Computed values

[r2SCAN] S at the (10-11)[1-210] symmetric tilt grain boundary in hcp Ru, 1.52 solute atoms per nm² (remark: this method missed its lab check): segregation energy at the most stable site, relative to the most stable site in bulk Ru (negative = bound) = -1.06 eV